compound & system & functional & Wiberg bond order from Mg to F & Wiberg bond order from Mg to hydroxide & lowest Wiberg bond order from Mg to water & highest Wiberg bond order from Mg to water \\
\hline
[MgF(OH)(H₂O)₄] species in an aqueous medium & distorted octahedral, singlet & ωB97M-V/SMD//B3LYP-D4 with no outer waters & 0.12 & 0.13 & 0.06 & 0.09 \\